| formula | space group | theory | plasma frequency ωp [eV] | rms Fermi velocity ⟨v_F²⟩^(1/2) [×10⁵ m/s] | figure of merit ρ0λ [×10⁻¹⁶ Ω m²] | smallest intraband plasma frequency [eV] | ωp,max [eV] | ρλ along the most favorable axis [×10⁻¹⁶ Ω m²] |
|---|---|---|---|---|---|---|---|---|
| LaNiRhGaSn | P4/nmm, #129 | DFT (r2SCAN) | 3.77 | 3.63 | 13.4 | 2.95 | 4.12 | 11.3 |